Simulation summary

monoclinic gallium(III) selenide, (010) slab, 5.8 Å film | PBE0@PBE | IP: 6.51 eV
14H-cadmium iodide, isolated sheet, 2 layers | PBEsol+D3(BJ) | IP: 6.18 eV
Ga$_2$SeTe, isolated sheet | LDA (remark: doubtful) | IP: 5.45 eV
theta-alumina [C2/m], (100) slab, 5.8 Å film | LDA | IP: 7.22 eV
calcium carbide-II [C2/c], (010) slab, 4.1 Å film | GGA-PBE | IP: 5.89 eV
As$_2$BaGa$_2$ [P2$_1$/c], (010) slab, 20.2 Å film | optB88-vdW | IP: 4.24 eV
MgO$_2$Zn [P3m1], (11$\bar{2}$0) slab, 8.2 Å film | HSE06@PBE | IP: 7.21 eV
beta-gallium selenide, isolated sheet, 1 layer | r2SCAN+D3(BJ) | IP: 6.09 eV; vs measured: GaSe (phase not stated): ionisation energy 5.4 eV
Bi2Sb2SeTe5, neutral Se-on-Te antisite (next to 1 Bi and 2 Sb) in a sheet, 20-atom cell | r²SCAN (remark: doubtful) | IP: 5.47 eV
CuPt-ordered GaInP$_2$, (11$\bar{2}$0) slab, 8.0 Å film | GGA-PBE | IP: 5.33 eV
HgPbS$_2$ [R3m], (11$\bar{2}$0) slab, 4.1 Å film | LAK | IP: 5.40 eV
CdI2-type platinum diselenide, isolated sheet, 3 layers | vdW-DF-C09 | IP: 4.99 eV
2H-silicon carbide [P6$_3$mc], (10$\bar{1}$0) slab, 13.3 Å film, hydrogen-capped | GGA-PBEsol | IP: 4.94 eV
AlAs$_2$Ga [Cm], (010) slab, 17.9 Å film | rVV10 | IP: 5.14 eV
ThSiO4 [I41/amd], (110) surface, 7.6 Å film | GGA-PBEsol | IP: 7.01 eV
CsNa$_3$O$_2$ [C2/m], (100) slab, 6.7 Å film | LDA | IP: 2.26 eV